Computed values

Within hybrid DFT (HSE06), a neutral nitrogen vacancy in Pd2Ca4N (I4/mmm, tetragonal) (vs. pure elements, 35 atoms/cell) (remark: doubtful: it includes the strain energy of another functional's geometry) is found to have a defect formation energy of 1.44 eV.
Within hybrid DFT (HSE06), Al5Cu4Rh (P4/m, tetragonal) is found to have a theoretical band gap of 0.00 eV.